{"formula": "single-layer SnS with the SnS structure", "case": "lowest form kept from a search in a 2×2 cell, on the polar form's lattice, space group Pc", "xc": "r2SCAN+rVV10", "remark": "not checked against measurements; only roughly relaxed, and may have returned to the polar or another known form", "relative energy (polar phase set to zero) [meV per 4-atom cell]": 28.00, "magnitude of the electrostatic potential step across it [V]": 0.000, "thickness between the outermost atomic planes [angstrom]": 2.96}
{"formula": "an SnS-type monolayer of GeS", "case": "at -2% biaxial strain, in a form with the cell's two metals shifted opposite ways, on the polar form's lattice", "xc": "DFT-r2SCAN", "remark": "not checked against measurements; the gap closes away from the polar form, so it's sensitive to the k-mesh", "relative energy (polar phase set to zero) [meV per 4-atom cell]": 258.85}